freestanding (01$\bar{1}$2)-oriented α-Al$_2$O$_3$ (corundum structure, R$\bar{3}$c) film 8 cation layers thick, indexed on a 4.8 × 4.8 × 13.0 Å cell, at -2% biaxial strain, bare by PBEsol on r2SCAN+rVV10 geometries (remark: not checked against measurements) -> surface energy (mean of both faces, relative to the equally strained crystal) 1.88 J/m2, energy relative to the bulk α (corundum, R-3c) phase without strain 381.1 meV per cation, energy of the equally strained crystal that it was cut from relative to the bulk α (corundum, R-3c) phase without strain 38.3 meV per cation, magnitude of the difference between its faces' vacuum levels 0.00 eV
unsupported 8-cation-layer (101) slab cleaved from ferroelectric o-HfO$_2$ (Pca21), polar axis c, with 1 × (O replaced by N on the positive face and O replaced by F on the negative face) per 36 Å² cell by r2SCAN on r2SCAN+rVV10 geometries (remark: not checked against measurements) -> surface energy (mean of both faces, relative to the crystal and free HF and NH3 and H2O at 0 K) 2.00 J/m2, energy relative to the bulk monoclinic (P21/c) phase and free HF and NH3 and H2O at 0 K 628.7 meV per cation, energy of the crystal that it was cut from relative to the bulk monoclinic (P21/c) phase 61.7 meV per cation, energy change from the bare film (per pair of charges put on the faces, taking up HF and NH3 and giving off H2O, negative if favorable) -0.461 eV, vacuum level at the polarization's positive face minus that at its negative face -0.74 eV
a free-standing (010) film of 6 cation layers cut from monoclinic (P21/c) Hf0.5Zr0.5O2, Hf and Zr in alternate planes, at -1.5% biaxial strain, bare by r2SCAN on r2SCAN+rVV10 geometries (remark: not checked against measurements) -> surface energy (mean of both faces, relative to the equally strained crystal) 1.45 J/m2, energy relative to the bulk monoclinic (P21/c) phase without strain 407.6 meV per cation, energy of the equally strained crystal that it was cut from relative to the bulk monoclinic (P21/c) phase without strain 19.8 meV per cation, magnitude of the difference between its faces' vacuum levels 0.03 eV
TiSi2 in Fddd, (011) surface, outer planes as cut: Ti2/Si2/Si2/Ti2 at depths of 0.0/1.0/2.0/3.0 Å, axes: 4.8 × 8.3 × 8.5 Å by optB88-vdW//rev-vdW-DF2 (remark: not checked against measurements; in this method the crystal is unstable against its neighbouring phases) -> surface energy (at mid-range chemical potentials) 2.70 J/m2
unsupported MgO(210) film (NaCl structure, Fm-3m, 14 cation layers), bare by r2SCAN on r2SCAN+rVV10 geometries (remark: not checked against measurements) -> surface energy (mean of both faces) 1.87 J/m2, energy relative to the bulk rock salt (Fm-3m) phase 326.1 meV per cation, magnitude of the difference between its faces' vacuum levels 0.00 eV
unsupported 8-cation-layer (011) slab cleaved from ferroelectric o-ZrO$_2$ (Pca21), polar axis c, with 1 × (O replaced by N on the positive face and H⁺ added on the negative face) per 38 Å² cell by r2SCAN on r2SCAN+rVV10 geometries (remark: not checked against measurements) -> surface energy (mean of both faces, relative to the crystal and free NH3 and H2O at 0 K) 1.80 J/m2, energy relative to the bulk monoclinic (P21/c) phase and free NH3 and H2O at 0 K 582.0 meV per cation, energy of the crystal that it was cut from relative to the bulk monoclinic (P21/c) phase 50.0 meV per cation
scandium monosilicide in No. 63, (111) facet, outer planes as cut: Sc/Sc/Si/Si at depths of 0.0/0.6/0.7/2.5 Å, axes: 4.0 × 9.9 × 3.7 Å by r2SCAN+rVV10//rev-vdW-DF2 (remark: not checked against measurements) -> surface energy (at mid-range chemical potentials) 2.32 J/m2
a free-standing (100) film of 4 cation layers cut from α-PbO2-type (Pbcn) SnO2, indexed on a 4.7 × 5.7 × 5.2 Å cell, bare by r2SCAN on r2SCAN+rVV10 geometries (remark: not checked against measurements) -> surface energy (mean of both faces) 1.92 J/m2, energy relative to the bulk rutile (P42/mnm) phase 947.2 meV per cation, energy of the crystal that it was cut from relative to the bulk rutile (P42/mnm) phase 50.4 meV per cation, magnitude of the difference between its faces' vacuum levels 0.00 eV
5-cation-layer brookite TiO$_2$(210) slab in vacuum, indexed on a 9.2 × 5.4 × 5.1 Å cell, bare by r2SCAN+rVV10 (remark: not checked against measurements) -> surface energy (mean of both faces) 1.12 J/m2, magnitude of the difference between its faces' vacuum levels 0.00 eV
titanium mononitride in No. 225, (7 $\bar{1}$ 1) free surface, unreconstructed, vicinal to (100), lowest-energy edge termination in PBEsol at midway chemical potentials, whose least coordinated atom is N with 3 neighbours, with 0.5 more N atoms per period than the crystal and its terraces would have by r2SCAN+rVV10 on rescaled PBEsol geometries (remark: not checked against measurements) -> surface energy (chemical potentials midway between the pure elements' limits) 2.19 J/m2
Mo3Si in Pm-3n, (210) surface, outer planes as cut: Si/Mo/Mo4Si/Mo at depths of 0.0/0.5/1.1/1.6 Å by RPBE//rev-vdW-DF2 (remark: not checked against measurements) -> surface energy (at mid-range chemical potentials) 2.31 J/m2
ruthenium monoaluminide in No. 221, (100) facet, outer planes as cut: Al/Ru/Al/Ru at depths of 0.0/1.5/3.0/4.5 Å by optB88-vdW//rev-vdW-DF2 (remark: not checked against measurements) -> surface energy (at mid-range chemical potentials) 1.65 J/m2